| crystal | symmetry | case | theory | remark | result |
|---|---|---|---|---|---|
| bare α-Al2O3(0001) | - | I atom (bonded to Si) of intact adsorbed SiH2I2, coverage 0.73 per nm² | r2SCAN on r2SCAN+rVV10 geometries | at best metastable, as a reacted form is lower | Bader effective charge of iodine in the ground state -0.53 e; I Bader charge (core-hole state, incl. hole charge) 0.13 e; change in adsorbate Bader electron population from the ground state to the core-hole state (overestimates electron transfer) 0.17 |
| Ir | Fm-3m | I migration by the interstitial mechanism, on the way I takes a site of Ir and pushes that atom out, at the highest saddle for diffusion in three dimensions, I next to 4 Ir, host Ir displaced off the lattice sites | DFT (r2SCAN) | - | QTAIM atomic charge q(I) 0.81 e; iodine atomic volume V from Bader partitioning 13.8 Å3 |